{"compound": "HfZrPtTe6", "space_group": "P3m1", "system": "neutral Te vacancy (site 4 of 6), 36-atom cell, μi = μi(pure element)", "method": "MACE-MPA-0 (machine-learned potential)", "remark": "doubtful: it includes the strain energy of another functional's geometry", "formation energy [eV]": 1.49}
{"compound": "HfTaVC2", "space_group": "R3m", "system": "neutral Hf vacancy, 35-atom cell, μi = μi(pure element)", "method": "HSE06", "remark": "doubtful: it includes the strain energy of another functional's geometry", "formation energy [eV]": 5.55}
{"compound": "Ba2GaSnAs", "space_group": "P-1", "system": "neutral Sn vacancy, 30-atom cell, μi = μi(pure element)", "method": "HSE06", "remark": "doubtful: it includes the strain energy of another functional's geometry", "formation energy [eV]": 1.94}
{"compound": "Cd2Zn4S3Se3", "space_group": "Pm", "system": "neutral Cd vacancy (site 2 of 2), 24-atom cell, μi = μi(pure element)", "method": "r2SCAN", "formation energy [eV]": 3.70}
{"compound": "ScIn4GaN6", "space_group": "Cm", "system": "neutral Sc-on-In antisite (site 3 of 4), 36-atom cell, μi = μi(pure element)", "method": "PBEsol", "formation energy [eV]": -3.50}
{"compound": "SrCu3O4", "space_group": "P4/mmm", "system": "neutral Sr interstitial, 32-atom cell, μi = μi(pure element)", "method": "PBEsol", "formation energy [eV]": -3.28}
{"compound": "indium sulfide", "space_group": "Fddd", "system": "neutral In vacancy (site 2 of 2), S-rich case, periodic cell with 40 atoms", "method": "HSE06", "remark": "doubtful: it includes the strain energy of another functional's geometry", "formation energy [eV]": 4.62}
{"compound": "Sr3Al2SnGe", "space_group": "Imm2", "system": "neutral Al-on-Sn antisite, 35-atom cell, μi = μi(pure element)", "method": "PBEsol", "formation energy [eV]": 1.21}
{"compound": "Ba4Bi2O", "space_group": "P2_1/m", "system": "neutral H interstitial defect, 28-atom cell, μi = μi(pure element)", "method": "PBEsol", "formation energy [eV]": 0.45}
{"compound": "MgZn5Se2Te4", "space_group": "P3m1", "system": "neutral Se vacancy (site 2 of 2), 36-atom cell, from the pure elements", "method": "PET-OMat-S (machine-learned potential)", "formation energy [eV]": 2.99}
{"compound": "AlB2PAs2", "space_group": "Imm2", "system": "neutral As vacancy, 30-atom cell, from the pure elements", "method": "PBEsol", "formation energy [eV]": 4.32}
{"compound": "Sr3LaFe4O12", "space_group": "Im-3m", "system": "neutral La-on-Sr antisite, 40-atom cell, μi = μi(pure element)", "method": "r2SCAN", "formation energy [eV]": -2.30}
{"compound": "La2ZnO2", "space_group": "I4/mmm", "system": "neutral O vacancy, 25-atom cell, from the pure elements", "method": "r2SCAN", "formation energy [eV]": 6.19}
{"compound": "Hf2Ti2SSe7", "space_group": "P3m1", "system": "neutral S-on-Se antisite (site 5 of 7), 36-atom cell, μi = μi(pure element)", "method": "BEEF-vdW", "formation energy [eV]": -0.51}
{"compound": "aluminum antimonide", "space_group": "P4_2/mnm", "system": "neutral He interstitial defect, Al-rich case, periodic cell with 32 atoms", "method": "LDA", "remark": "doubtful: it includes the strain energy of another functional's geometry", "formation energy [eV]": 0.24}
{"compound": "La2AsSb", "space_group": "P6_3/mmc", "system": "neutral Sb vacancy, 32-atom cell, μi = μi(pure element)", "method": "rev-vdW-DF2", "remark": "doubtful: it includes the strain energy of another functional's geometry", "formation energy [eV]": 2.88}